First-principles data

CaGa2S4 (space group Fddd), Ga on Ca's site, site 8a at 0.12 0.12 0.12 by r2SCAN with HSE06 band edges → unpaired electrons (charge +1) 0.00, unpaired electrons (charge 0) 1, unpaired electrons (charge -1) 0.00